DFT results

Within hybrid DFT (HSE06), Ag substituting for Mo in MoP2 [Cmc21] (1 in 12) is found to have a density of states within about 0.4 eV of the Fermi level of 0.127 states/eV per atom.

Within r2SCAN-L, rhombohedral La₂Rh₃Ge [R3̄m] is found to have a density of states within about 0.4 eV of the Fermi level of 0.528 states/eV per atom.

Neutral Mg_Ge in trigonal SrMgZn₂Ge₂ [P3̄m1] (24-site supercell) was studied in hybrid DFT (HSE06), where its density of states within about 0.4 eV of the Fermi level equals 0.217 states/eV per atom.

Within DFT (r2SCAN), neutral Ge_Pd (5-fold site) in tetragonal La₂Pd₃AgGe₄ [P4̄m2] (30-site supercell) is found to have a density of states within about 0.4 eV of the Fermi level of 0.413 states/eV per atom.